[DFT-HSE06] PtSnTe2Cl2 (R-3m): assured DOS mass m_d* for electrons from HSE06 = 1.36 m₀, minimum vertical separation between the two lowest conduction bands near the CBM (HSE06, up to 5 eV) = 0.60 eV